{"compound": "aluminum (110) (clean starting surface, added bromine coverage 4.4 nm⁻²)", "system": "recoil ejection of AlBr from the surface, 2.917 eV outward recoil normal to the surface applied to all of AlBr including shared ligands, one trajectory, 7 Al-Al and 1 Br-Al bonds to the surface, Al 2.40 Å below the highest atom, A = 0.90 nm², T = 0 K", "method": "r2SCAN molecular dynamics", "peak force opposing AlBr ejection [eV/Å]": 1.36, "Δz(AlBr) at peak force [Å]": 0.680, "polar ejection angle θ of AlBr at the moment of escape [°]": 10, "in-plane COM kinetic energy of the outgoing AlBr as it escapes the surface [eV]": 0.00, "internal (rotational + vibrational) kinetic energy of the ejected AlBr as it comes clear [eV]": 0.07, "substrate kinetic energy as AlBr escapes from the surface [eV]": 0.24}